* Mg2Ni3In [R-3m, No. 166]: DFT (LDA) volume per atom 14.4 A^3/atom
* Pb4SnSTe4 [R-3m, No. 166]: DFT-HSE06 (remark: without LO-TO splitting) top zone-centre optical mode 186 cm^-1